Calculated properties

With r2SCAN+U+rVV10, we obtain for GaVI4 (P2/m) a band centre from the Fermi level (filled shells, I 5p) of -3.30 eV.